Calculated properties

compound; symmetry; system; theory; remark; result; experiment
Cs₃NbO₈; No. 121; on the lattice of Rb3NbO8; r2SCAN; -; "lowest optical phonon at the zone centre (negative if imaginary) 57.78 cm⁻¹; mean electronic relative permittivity 3.084; long-wavelength refractive index (mean over directions) 1.756; birefringence (extraordinary less ordinary index) 0.013"; -
GeBi2Te4; R-3m; -1% biaxial strain in the (0001) plane; GFN1-xTB (tight binding); -; lowest optical phonon at the zone centre (negative if imaginary) -146.8 cm⁻¹; -
Sb₂AlAs₃; No. 156; -; PBE+D3(BJ); doubtful: it relaxed to a cell whose proportions differ from the given one's by over 8%; lowest optical phonon at the zone centre (negative if imaginary) -26.37 cm⁻¹; -
wurtzite MgO; No. 186; +1% biaxial strain in the (10-10) plane; rigid-ion Morse (force field); -; lowest optical phonon at the zone centre (negative if imaginary) 152.6 cm⁻¹; -
D022 TiAl₃; No. 139; -; PBEsol; -; lowest optical phonon at the zone centre (negative if imaginary) 202.5 cm⁻¹; -
LiNiGa₂; No. 225; -; MACE-MPA-0 (machine-learned potential); -; lowest optical phonon at the zone centre (negative if imaginary) 151.3 cm⁻¹; -
NaSb; No. 227; -; PBEsol; -; lowest optical phonon at the zone centre (negative if imaginary) -113.8 cm⁻¹; -
CdHgNi₄O₈; No. 119; -; PET-OMat-S (machine-learned potential); -; lowest optical phonon at the zone centre (negative if imaginary) 85.24 cm⁻¹; -
alpha-SnO; No. 129; +3.6% biaxial strain in the (001) plane; PBE+D3(BJ); -; lowest optical phonon at the zone centre (negative if imaginary) 100.5 cm⁻¹; -
trigonal Te; P3121; -0.8% biaxial strain in the (0001) plane; PBE+D3(BJ); -; lowest optical phonon at the zone centre (negative if imaginary) 82.13 cm⁻¹; -
In₆N₅P; No. 156; -; PET-MAD-S 1.6 (machine-learned potential); -; lowest optical phonon at the zone centre (negative if imaginary) 37.60 cm⁻¹; -
Fe₃SSe₂; No. 194; -; MACE-MPA-0 (machine-learned potential); doubtful: it relaxed to a cell whose proportions differ from the given one's by over 8%; lowest optical phonon at the zone centre (negative if imaginary) -50.32 cm⁻¹; -
MnPt5Ni6; P4/mmm; -; PET-OMat-S (machine-learned potential); -; lowest optical phonon at the zone centre (negative if imaginary) 38.59 cm⁻¹; -
Ge3N4; I-43d; -; PBE; -; lowest optical phonon at the zone centre (negative if imaginary) 143.4 cm⁻¹; -
Sb₂Se₂Te; No. 166; +2% biaxial strain in the (0001) plane; PBE+D3; -; lowest optical phonon at the zone centre (negative if imaginary) 56.78 cm⁻¹; -
Hf₂ZrS₆; No. 148; -1% biaxial strain in the (0001) plane; SevenNet-0+D3(BJ) (machine-learned potential); -; lowest optical phonon at the zone centre (negative if imaginary) 61.76 cm⁻¹; -
Ti3HfCN3; R3m; -; PET-OMat-S (machine-learned potential); -; lowest optical phonon at the zone centre (negative if imaginary) 114.0 cm⁻¹; -
NaScO₂; No. 141; at 3 GPa; PBEsol; -; "lowest optical phonon at the zone centre (negative if imaginary) 135.3 cm⁻¹; mean electronic relative permittivity 4.229; long-wavelength refractive index (mean over directions) 2.056; birefringence (extraordinary less ordinary index) 0.008"; -
Ir₃Ga; No. 221; -; rev-vdW-DF2; -; lowest optical phonon at the zone centre (negative if imaginary) 74.46 cm⁻¹; -
NaCuS; No. 129; -; r2SCAN; -; lowest optical phonon at the zone centre (negative if imaginary) 83.03 cm⁻¹; -
InGa₄AlP₆; No. 146; +2% biaxial strain in the (0001) plane, other dimensions held; r2SCAN+D3(BJ); -; "lowest optical phonon at the zone centre (negative if imaginary) 75.96 cm⁻¹; mean electronic relative permittivity 9.095; long-wavelength refractive index (mean over directions) 3.016"; -
Pt2Si; I4/mmm; +1.2% uniaxial strain along [100]; PBEsol; -; lowest optical phonon at the zone centre (negative if imaginary) 139.2 cm⁻¹; -
α-quartz SiO2; P3221; +2% biaxial strain in the (0001) plane; PBE; -; "lowest optical phonon at the zone centre (negative if imaginary) 94.49 cm⁻¹; mean electronic relative permittivity 2.375"; unstrained SiO2 (α-quartz, P3121): electronic permittivity = 2.4
RbCd2AsS; I-4m2; -; PBE; -; lowest optical phonon at the zone centre (negative if imaginary) 21.71 cm⁻¹; -
KZnCO₃F; No. 187; -; PET-OMat-S (machine-learned potential); -; lowest optical phonon at the zone centre (negative if imaginary) -327.9 cm⁻¹; -
CuPt-ordered In₀.₅Ga₀.₅Sb; -; at 1 GPa; PBEsol; -; lowest optical phonon at the zone centre (negative if imaginary) 31.86 cm⁻¹; -
ScI₃; No. 162; -; PBE+D3(BJ); -; "lowest optical phonon at the zone centre (negative if imaginary) 51.86 cm⁻¹; mean electronic relative permittivity 5.597; long-wavelength refractive index (mean over directions) 2.366; birefringence (extraordinary less ordinary index) -0.229"; -
Li₂PdO₂; No. 71; -1.5% uniaxial strain along [010]; PBEsol; -; "lowest optical phonon at the zone centre (negative if imaginary) 213.9 cm⁻¹; mean electronic relative permittivity 5.506"; -
Li2CdPd; Fm-3m; -; PET-OMat-S (machine-learned potential); -; lowest optical phonon at the zone centre (negative if imaginary) 86.18 cm⁻¹; -
Cs3TaNb2O9; Cmmm; -; SevenNet-0 (machine-learned potential); -; lowest optical phonon at the zone centre (negative if imaginary) -314.2 cm⁻¹; -
PtS₂; No. 164; +2% biaxial strain in the (0001) plane, other dimensions held; r2SCAN+rVV10; doubtful: it relaxed to a cell whose proportions differ from the given one's by over 8%; lowest optical phonon at the zone centre (negative if imaginary) 292.8 cm⁻¹; -
CaMg₂Bi₂; No. 164; +1% uniaxial strain along [1-100]; PBEsol; -; lowest optical phonon at the zone centre (negative if imaginary) 57.31 cm⁻¹; -